DFT results

A surface Al atom (bonded to 6 Ni and 4 Al, and to N of the adsorbate; level with the adsorbate-free surface's top heavy atom) beside intact adsorbed Co(CO)3(NO) on bare NiAl(110) surface (coverage 1.08 per nm²) was studied in r²SCAN on r²SCAN+rVV10 geometries, where its Bader atomic charge q(Al) in the electronic ground state equals 1.82 e and its Bader charge on Al in the core-hole state, including the charge of the hole equals 0.58 e. the bcc Mo(110) / 4 atomic planes of rock-salt TiC(001) / bcc Mo(110) junction (listed from the bottom up, matched at 7:5:7 surface cells, strained by up to 2%, each crystal's close-packed rows turned from the last one's by 9° then 9°) was studied in r²SCAN + Landauer transport (remark: this method missed its lab check on sharp joins of pure metals; an idealized interface), where its area-normalized resistance equals 3.61 fΩ m², its average electron reflection coefficient equals 80.9 % and its specific Landauer conductance (per unit area) equals 0.2240 ×10¹⁵ S/m². Within HSE06 on r²SCAN geometries, an In atom (bonded to 6 O at 2.08 to 2.37 Å) (the lower in coupling of 2 such) in amorphous In-Ga oxide (In:Ga = 3:1) (defect-free, quenched sample 3) (remark: such values missed their lab check, which had only other elements; a learned potential made the glass; the sign means little, as η is near 1) is found to have a C_Q (e²qQ/h) of ¹¹⁵In of 156 MHz. An O atom (bonded to 1 In and 3 Zn; 3.88 Å from the defect) at interstitial H (charge +1; as a hydroxyl; nearest metals Ga at 2.3 Å, Ga at 2.5 Å, Zn at 2.7 Å, Ga at 3.3 Å and In at 3.3 Å) in amorphous indium gallium zinc oxide with an atomic ratio of In:Ga:Zn = 2:1:2 was studied in DFT (r2SCAN) (remark: not checked against measurements; a learned potential made the glass; includes a lasting rearrangement of the glass; without the cell's charged background, about 0.2 eV higher per unit of positive charge; with the core hole its sign may differ), where its ΔE_B(O 1s, initial state) with respect to the pristine-film O average equals 0.43 eV and its initial-state contribution to the O 1s binding energy shift, referenced to the same atom with no defect present equals -0.04 eV.